Calculated properties

H8N2IBr (space group P4mm)
functional: RPA@r2SCAN
E$_{mix}$ (ref. H$_{4}$NI and H$_{4}$NBr, both P4/nmm): 5.537 meV per atom